Si4O5N2 on Si(001), Si atom (bonded to 2 O at 1.66 to 1.75 Å, 1 N at 1.72 Å and 1 Si at 2.58 Å; 1.8 Å from the defect's centre; 1.3 Å into the amorphous Si4O5N2 from the interface) at an N vacancy (charge +1; 0.4 Å into the amorphous Si4O5N2 from the interface) in a stack
functional: PBEsol ΔSCF on HSE06 geometries
remark: atoms' shifts narrowly missed their lab check; one small model of the interface; atoms move off their sites; the frozen core made Si's shifts 12% too large in test molecules
core-level Si 2p binding-energy shift (relative to the same atom without the defect): 0.45 eV
initial-state part of the Si 2p shift (relative to the same atom without the defect): 1.23 eV
final-state (screening) part of the Si 2p shift (relative to the same atom without the defect): -0.78 eV

Si3N4 on Si(001), Si atom (bonded to 3 N at 1.72 to 1.86 Å and 1 Si at 2.46 Å; 3.5 Å from the defect's centre; 0.3 Å into the amorphous Si3N4 from the interface) at interstitial H (charge +1; 0.4 Å into the Si from the interface) in a stack
functional: PBEsol ΔSCF on HSE06 geometries
remark: atoms' shifts narrowly missed their lab check; one small model of the interface; the frozen core made Si's shifts 12% too large in test molecules; includes this model's interface dipole
core-level Si 2p binding-energy shift (relative to the mean line inside the Si without the defect): 2.01 eV
initial-state part of the Si 2p shift (relative to the mean line inside the Si without the defect): 1.37 eV
final-state (screening) part of the Si 2p shift (relative to the mean line inside the Si without the defect): 0.64 eV